First-principles data

r2SCAN meta-GGA run on Na2CaAl2SiO4(PO4)2 in I4_1/acd finished: mass per unit volume = 3.51 g/cm³, decomposition energy (negative if stable) = 24 meV/atom, cohesive energy per atom = 5.74 eV/atom
r2SCAN meta-GGA run on Ra4RuO6 in I4/mmm finished: mass per unit volume = 8.78 g/cm³, decomposition energy (negative if stable) = 8 meV/atom, cohesive energy per atom = 4.95 eV/atom, N(EF) = 0.21 per eV per atom
r2SCAN meta-GGA run on BaThW4Si4C2 in P4/mmm finished: mass per unit volume = 10.22 g/cm³, decomposition energy (negative if stable) = 78 meV/atom, cohesive energy per atom = 6.45 eV/atom, N(EF) = 0.36 per eV per atom
r2SCAN+rVV10 run on Sc3TiRh4SbTe3 in P-43m finished: mass per unit volume = 7.60 g/cm³, decomposition energy (negative if stable) = 10 meV/atom, cohesive energy per atom = 5.39 eV/atom
r2SCAN+rVV10 run on Sn(CN2)2 in Pbcn finished: mass per unit volume = 3.35 g/cm³, decomposition energy (negative if stable) = 129 meV/atom, cohesive energy per atom = 5.34 eV/atom
r2SCAN meta-GGA run on BiTa7O19 in P-6c2 finished: mass per unit volume = 8.78 g/cm³, decomposition energy (negative if stable) = -10 meV/atom, cohesive energy per atom = 7.10 eV/atom
r2SCAN meta-GGA run on CaMgB4 in Cmmm finished: mass per unit volume = 2.70 g/cm³, decomposition energy (negative if stable) = 190 meV/atom, cohesive energy per atom = 4.96 eV/atom, N(EF) = 0.21 per eV per atom
r2SCAN meta-GGA run on Fe13Co3 in P4/mmm finished: mass per unit volume = 8.16 g/cm³, decomposition energy (negative if stable) = 6 meV/atom, cohesive energy per atom = 4.77 eV/atom, N(EF) = 0.45 per eV per atom
r2SCAN+rVV10 run on SrTh3RuS3 in P4/mmm finished: mass per unit volume = 8.34 g/cm³, decomposition energy (negative if stable) = 79 meV/atom, cohesive energy per atom = 6.33 eV/atom, N(EF) = 0.63 per eV per atom
r2SCAN meta-GGA run on ScRhO3 in R32 finished: mass per unit volume = 5.86 g/cm³, decomposition energy (negative if stable) = 44 meV/atom, cohesive energy per atom = 5.93 eV/atom
r2SCAN+rVV10 run on Zn3Al2Ge3As8 in I-43m finished: mass per unit volume = 4.92 g/cm³, decomposition energy (negative if stable) = 46 meV/atom, cohesive energy per atom = 3.34 eV/atom
r2SCAN+rVV10 run on PtTe in P4/nmm finished: mass per unit volume = 11.91 g/cm³, cohesive energy per atom = 4.45 eV/atom, N(EF) = 0.557 per eV per atom
r2SCAN+rVV10 run on Pb3Er8Bi5Te24 in Cm finished: mass per unit volume = 7.44 g/cm³, decomposition energy (negative if stable) = 56 meV/atom, N(EF) = 0.30 per eV per atom
r2SCAN meta-GGA run on TaW2Co2NiB3 in P2_1/c finished: mass per unit volume = 13.55 g/cm³, decomposition energy (negative if stable) = 0 meV/atom, cohesive energy per atom = 6.76 eV/atom, N(EF) = 0.23 per eV per atom
r2SCAN+rVV10 run on CsAsS in R-3 finished: mass per unit volume = 3.71 g/cm³, decomposition energy (negative if stable) = 44 meV/atom, cohesive energy per atom = 3.16 eV/atom
r2SCAN meta-GGA run on ordered Sr2Zr0.5Ti0.5GeO6 in P3_221 finished: mass per unit volume = 5.72 g/cm³, decomposition energy (negative if stable) = 39 meV/atom, cohesive energy per atom = 5.95 eV/atom
r2SCAN meta-GGA run on NaLi2Sb in Fm-3m finished: mass per unit volume = 3.34 g/cm³, decomposition energy (negative if stable) = -7 meV/atom, cohesive energy per atom = 2.39 eV/atom
r2SCAN meta-GGA run on TiW2B4 in Immm finished: mass per unit volume = 11.41 g/cm³, decomposition energy (negative if stable) = 8 meV/atom, cohesive energy per atom = 7.17 eV/atom, N(EF) = 0.30 per eV per atom
r2SCAN+rVV10 run on InGa2Te3 in C2/m finished: mass per unit volume = 5.03 g/cm³, decomposition energy (negative if stable) = 34 meV/atom, cohesive energy per atom = 3.08 eV/atom
r2SCAN meta-GGA run on ZrNi2Si2 in I4/mmm finished: mass per unit volume = 6.48 g/cm³, decomposition energy (negative if stable) = -43 meV/atom, cohesive energy per atom = 5.70 eV/atom, N(EF) = 0.51 per eV per atom
r2SCAN meta-GGA run on CrGe2 in P6_222, no spin finished: mass per unit volume = 8.01 g/cm³, cohesive energy per atom = 3.49 eV/atom
r2SCAN meta-GGA run on InTi4N5 in P-31m finished: mass per unit volume = 5.54 g/cm³, decomposition energy (negative if stable) = 43 meV/atom, cohesive energy per atom = 6.06 eV/atom, N(EF) = 0.25 per eV per atom
r2SCAN+D4 run on Y6(NH2)2As5 in C2/m finished: mass per unit volume = 4.82 g/cm³, decomposition energy (negative if stable) = 103 meV/atom, N(EF) = 0.22 per eV per atom
r2SCAN meta-GGA run on mercury titanate in P2_1/c finished: mass per unit volume = 7.18 g/cm³, decomposition energy (negative if stable) = 64 meV/atom, cohesive energy per atom = 4.83 eV/atom